Computed values

crystal; case; method; remark; X-ray absorption cross-section σ at O K-edge peak 1 of 4 [Mb]; O K-edge absorption cross section at the 2nd of 4 peaks [Mb]; σ_abs at the 3rd of 4 O K-edge peaks [Mb]; maximum cross-section of the 4th of 4 peaks in the O K-edge absorption spectrum [Mb]
non-crystalline InGaZnO₄; "O atom (neighbours Ga at 1.86 Å (which has 4 O), Zn at 1.95 Å (4 O), In at 2.13 Å (6 O); 1.99 Å from the defect) at an O vacancy (charge +2; the missing O was bonded to 2 Ga and 1 Zn; nearest metals Ga at 2.1 Å, Zn at 2.2 Å, Ga at 2.6 Å, Zn at 3.0 Å and In at 3.2 Å), 1 eV smearing, energy calibration from the experimental ZnO peak position"; r2SCAN with a full core hole; "not checked against measurements; a learned potential made the glass"; 0.97; 0.91; 0.54; 0.46